Calculated properties

We ran GGA-PBEsol on GaAlAs$_2$ (space group Cm) (+1.6% isotropic strain within the (100) plane) and found that its longest distance from Al to its first shell of neighbours is 2.484 Å and its strain normal to the (100) plane is -0.708 %.